Calculated properties

Calculations on MgSiO₃ (magnesium metasilicate) (R3c) with PBEsol yield an enthalpy of formation of -2.7 eV per atom. Measurements on MgSiO3 (enstatite, Pbca) find a formation enthalpy of -1548.9 kJ/mol (298 K).
With LDA, we obtain for Cu₂CoSnSe₄ (copper cobalt tin selenide) (Fmm2) (uniaxially strained by +3% along [001], zero transverse strain) a mean density of states in a window of roughly ±0.4 eV centred on EF of 0.555 states/eV per atom and a maximum local spin moment of 1.792 Bohr magnetons.